chlorinated monoclinic HfO$_2$($\bar{1}$11) (2.3 terminal + 6.9 bridging Cl nm⁻²), etch step *HfCl2 + *O + HF(g) + HF(g) → *HfCl2-F + *O-H + HF(g), where F is shared with Hf (HF splitting its H-F bond over HfCl2 and O, with a second HF as the proton's relay), at a site where one Hf atom starts bonded to O at 1.98, O at 2.03, O at 2.06, O at 2.17, O at 2.31, Cl at 2.42, Cl at 2.73 Å, 1.31 nm² cell
functional: r²SCAN+rVV10
remark: includes the strain of a crowded layer
Hf-F distance at the transition state (a bond that the reaction forms): 2.41 Å
F-H distance at the transition state (a bond that the reaction forms): 1.16 Å
O-H distance at the transition state (a bond that the reaction forms): 1.28 Å
F-H distance at the transition state (a bond that the reaction breaks, shorter of two): 1.11 Å
F-H distance at the transition state (a bond that the reaction breaks, longer of two): 1.14 Å
lower bound on the transition state's imaginary frequency: 831 cm-1